CuAl$_{2}$ in I4/mcm, C16 phase, pure shear stress on the (011) plane in the [11-1] direction / RPBE / true (Cauchy) shear stress when sheared by 21% 6.96 GPa / true (Cauchy) shear stress when sheared by 22.9% 7.09 GPa / true (Cauchy) shear stress when sheared by 24.5% 7.02 GPa / true (Cauchy) shear stress when sheared by 25.4% 6.81 GPa / true (Cauchy) shear stress when sheared by 26.2% 6.51 GPa / true (Cauchy) shear stress when sheared by 28% 5.67 GPa
Ti$_{2}$AlN in P6$_{3}$/mmc, MAX phase, shear on the (0001) plane in the [2-1-10] direction, all other stress components relaxed / RPBE / true (Cauchy) shear stress when sheared by 15.2% 12.6 GPa / true (Cauchy) shear stress when sheared by 17.5% 12.1 GPa